LaGa6AlN8 (P-42m) / PET-OMAD-S (machine-learned potential) / elastic constant C44: 58.46 GPa / Poisson's ratio (Hill average): 0.344 / longitudinal speed of sound in a polycrystal: 6.282 km/s / transverse speed of sound in a polycrystal: 3.065 km/s / elastic Debye temperature: 444.2 K
ZrTi2Al2 (P4/mbm, No. 127) / MACE-MPA-0 (machine-learned potential) / elastic constant C44: 84.40 GPa / Poisson's ratio (Hill average): 0.259 / longitudinal speed of sound in a polycrystal: 7.018 km/s / transverse speed of sound in a polycrystal: 4.004 km/s / elastic Debye temperature: 509.0 K
BaMg2Ag2 (I4/mmm, No. 139) / PET-MAD-S 1.6 (machine-learned potential) / elastic constant C44: 19.94 GPa / Poisson's ratio (Hill average): 0.332 / longitudinal speed of sound in a polycrystal: 3.483 km/s / transverse speed of sound in a polycrystal: 1.747 km/s / elastic Debye temperature: 195.8 K
W4TaN5 (P-6m2, No. 187) / MACE-MPA-0 (machine-learned potential) / elastic constant C44: 154.0 GPa / Poisson's ratio (Hill average): 0.323 / longitudinal speed of sound in a polycrystal: 6.443 km/s / transverse speed of sound in a polycrystal: 3.291 km/s / elastic Debye temperature: 508.5 K
RbAuS (P-6m2, No. 187) / MACE-MPA-0 (machine-learned potential) / elastic constant C44: 12.11 GPa / Poisson's ratio (Hill average): 0.327 / longitudinal speed of sound in a polycrystal: 2.949 km/s / transverse speed of sound in a polycrystal: 1.496 km/s / elastic Debye temperature: 163.2 K
Hf2InN (R-3m, No. 166) / MACE-MPA-0 (machine-learned potential) / elastic constant C44: 58.35 GPa / Poisson's ratio (Hill average): 0.299 / longitudinal speed of sound in a polycrystal: 4.328 km/s / transverse speed of sound in a polycrystal: 2.316 km/s / elastic Debye temperature: 300.9 K
Eu3MgSe2Te2 (R3m, No. 160) / PET-OMat-S (machine-learned potential) / elastic constant C44: 29.58 GPa / Poisson's ratio (Hill average): 0.266 / longitudinal speed of sound in a polycrystal: 3.387 km/s / transverse speed of sound in a polycrystal: 1.912 km/s / elastic Debye temperature: 204.1 K
ordered Mg0.5Cd0.5Pt (I4/mmm, No. 139) / MACE-MPA-0 (machine-learned potential) / elastic constant C44: 70.89 GPa / Poisson's ratio (Hill average): 0.316 / longitudinal speed of sound in a polycrystal: 3.957 km/s / transverse speed of sound in a polycrystal: 2.052 km/s / elastic Debye temperature: 267.1 K
ordered Zr2Sn0.75Ge0.25 (P422, No. 89) / PET-OMat-S (machine-learned potential) / elastic constant C44: 87.77 GPa / Poisson's ratio (Hill average): 0.221 / longitudinal speed of sound in a polycrystal: 5.346 km/s / transverse speed of sound in a polycrystal: 3.199 km/s / elastic Debye temperature: 374.1 K
TaNi2Si3 (P-4m2, No. 115) / SevenNet-l3i5 (machine-learned potential) / elastic constant C44: 39.36 GPa / Poisson's ratio (Hill average): 0.392 / longitudinal speed of sound in a polycrystal: 5.670 km/s / transverse speed of sound in a polycrystal: 2.387 km/s / elastic Debye temperature: 332.7 K
Na2Ag2SeTe (P-6m2, No. 187) / PBEsol / elastic constant C44: 10.22 GPa / Poisson's ratio (Hill average): 0.328 / longitudinal speed of sound in a polycrystal: 3.026 km/s / transverse speed of sound in a polycrystal: 1.531 km/s / elastic Debye temperature: 177.9 K
Rb2CsTeH (P4/mmm, No. 123) / PET-OMat-S (machine-learned potential) / elastic constant C44: 6.82 GPa / Poisson's ratio (Hill average): 0.206 / longitudinal speed of sound in a polycrystal: 2.528 km/s / transverse speed of sound in a polycrystal: 1.538 km/s / elastic Debye temperature: 149.7 K
ordered Nb0.2Ta0.8 (I4/mmm, No. 139) / SevenNet-0 (machine-learned potential) / elastic constant C44: 5.81 GPa / Poisson's ratio (Hill average): 0.473 / longitudinal speed of sound in a polycrystal: 3.746 km/s / transverse speed of sound in a polycrystal: 0.848 km/s / elastic Debye temperature: 109.5 K
CsScO2 (P63/mmc, No. 194) / MACE-MPA-0 (machine-learned potential) / elastic constant C44: 29.76 GPa / Poisson's ratio (Hill average): 0.272 / longitudinal speed of sound in a polycrystal: 5.484 km/s / transverse speed of sound in a polycrystal: 3.070 km/s / elastic Debye temperature: 399.0 K
InScB2Sb4 (I-42m, No. 121) / MACE-MPA-0 (machine-learned potential) (remark: doubtful: it relaxed to a cell whose proportions differ from the given one's by over 8%) / elastic constant C44: 4.33 GPa / Poisson's ratio (Hill average): 0.395
GaCuO2 (C2/m, No. 12) / PBEsol (remark: doubtful: it relaxed to a cell whose proportions differ from the given one's by over 8%) / elastic constant C44: 29.87 GPa / highest zone-centre vibration of the computed cell: 705.3 cm⁻¹ / Poisson's ratio (Hill average): 0.336 / longitudinal speed of sound in a polycrystal: 6.300 km/s / transverse speed of sound in a polycrystal: 3.130 km/s / elastic Debye temperature: 471.0 K